Calculated properties

formula; symmetry; system; theory; result
rock-salt radium selenide; -; -; r²SCAN+rVV10; formation enthalpy -2.25 eV/atom
Ti3N2; R-3c; -; DFT (r2SCAN); "300 K resistivity of 8-nm-wide square nanowires from r2SCAN, corrected for spin-orbit interaction where applicable 49.0 μΩ-cm; r2SCAN Drude scattering time τ of electrons at room temperature, including any SOC correction 12.7 fs; ρ_ph(77 K) from Ziman's formula (r2SCAN, with any SOC correction) 2.91 μΩ-cm; r2SCAN plasma energy including any spin-orbit correction 2.93 eV; (1/ρ)(dρ/dT) of the phonon-limited resistivity at room temperature in r2SCAN with any SOC correction 0.442 % per K; r2SCAN electrical resistivity anisotropy ratio (max/min, including any SOC correction) 1.47"
wurtsalt ZrZnN₂; -; -; DFT (r2SCAN); static relative permittivity 36.8
PbNb2O6; C2/c; -; r²SCAN+rVV10; magnetic moment 0.00 μ_B/atom
TiMg₄N₄; Cmcm, No. 63; -; hybrid DFT (HSE06); theoretical energy gap 3.11 eV
WTa₁₂O₃₃; C2, No. 5; -; r²SCAN+rVV10; "density ρ 7.58 g/cc; formation energy ΔE_cp relative to the most competing phases 12 meV/atom; energy of cohesion 7.45 eV/atom"
Al₃Sc₂Tm₃O₁₂ garnet; -; -; DFT (r2SCAN); "r2SCAN-BTE κ_l ∥ a at room temperature 4.35 W/m·K; b-axis κ_l at room temperature obtained by solving the BTE with the r²SCAN functional 4.35 W/m·K; phonon thermal conductivity along the c axis at room temperature from r2SCAN Boltzmann transport calculations 4.35 W/m·K; cutoff MFP giving half of the total lattice thermal conductivity at room temperature by the BTE with the r2SCAN meta-GGA 104.4 nm; direction-averaged phonon thermal conductivity of the isotopically pure crystal at room temperature from the Boltzmann transport equation with r2SCAN 4.40 W/m·K; r2SCAN BTE 4ph share of heat-carrying phonon scattering at room temperature 5.4 %"
Sn₃In₂S₇; P2₁/m, No. 11; (102) surface; r²SCAN+rVV10; ionization energy 5.44 eV
CdAlSbSe; R3m; -; DFT (r2SCAN); r2SCAN-calculated ε_inf 8.20
kesterite copper zinc germanium sulfide; -; -; r²SCAN's bands fitted to HSE06's (with spin-orbit coupling); E_g of the adopted band structure in HSE06 with spin-orbit interaction 2.16 eV
Ga₂PbO₄; Ama2, No. 40; -; G0W0 from r²SCAN (with r²SCAN's spin-orbit coupling added); "theoretical direct bandgap E_g,dir (G0W0 with SOC) 5.36 eV; theoretical E_g,dir − E_g (G0W0+SOC) 0.00 eV"
stannite InZn₂CuS₄; -; -; an independent-particle absorption spectrum (r²SCAN+rVV10, shifted to HSE06's gap); "theoretical absorption onset relative to the band gap 0.04 eV; birefringence at 589 nm 0.118; n(589 nm) 2.73"